Computed values

PBEsol + Kubo-Greenwood gives B randomly substituted for Si in WSi2 (No. 139) (9% of Si sites, equivalent to 5.8 per 100 total lattice sites, no thermal vibrations, isotropic average) (remark: not checked against measurements; over 15% unsure, as the sampled cells differ; the extrapolation to zero broadening is over 20% unsure; the host has few or slow carriers, so it may be off severalfold) a residual resistivity ρ_0 of 25.6 micro-ohm cm and a residual electrical resistivity normalized by defect concentration of 4.4 μΩ cm per % of sites.
PBEsol + Kubo-Greenwood predicts that random vacancies on the Ni sublattice of Ni5Al3 (No. 65) (10% of Ni sites, equivalent to 6.2 per 100 total lattice sites, no thermal vibrations, isotropic average) (remark: not checked against measurements; may be somewhat high, as the method gives the perfect crystal a resistivity too; a cell changed shape, which a film might not allow) has a residual resistivity ρ_0 of 55.0 micro-ohm cm and a residual electrical resistivity normalized by defect concentration of 8.8 μΩ cm per % of sites.
r²SCAN + Kubo-Greenwood on PBEsol geometries predicts that randomly placed interstitial O atoms in PtSi (Pnma) (3.0 per 100 lattice sites, atoms at rest, averaged over directions) (remark: not checked against measurements; the perfect host distorts too; part may come from the host's own distortion; many defects may have changed form on relaxing) has a residual resistivity ρ_0 of 112 micro-ohm cm and a residual electrical resistivity normalized by defect concentration of 37 μΩ cm per % of sites.
r²SCAN + Kubo-Greenwood on PBEsol geometries gives antisite disorder in Ru2Al3 (I4/mmm) (long-range order parameter 0.00, where 1 is ordered and 0 random, atoms at rest, averaged over directions) (remark: not checked against measurements; run without spin, though such a defect may be magnetic; the lattice partly rebuilt itself on relaxing; a cell changed shape, which a film might not allow) a residual resistivity ρ_0 of 224 micro-ohm cm.